Simulation summary

When SrIn2As (Amm2) is calculated with r2SCAN+rVV10, the mean interband ε″ (800–2500 nm) is 26.